First-principles data

Q: What does r²SCAN give for an O atom (bonded to 2 In and 1 Ga; 3.88 Å from the defect) at an O vacancy (charge 0; the missing O was bonded to 3 In and 1 Ga; nearest metals In at 1.7 Å, In at 2.2 Å, Ga at 2.2 Å, In at 2.3 Å and Ga at 3.5 Å) in InGaZnO₄ with an amorphous structure (remark: not checked against measurements; a learned potential made the glass; it may ionize in a larger cell; with the core hole its sign may differ)?
A: The initial-state O 1s binding-energy shift (relative to its element's mean in the defect-free film) is -0.71 eV and the initial-state O 1s binding-energy shift (relative to the same atom without the defect) is -0.06 eV.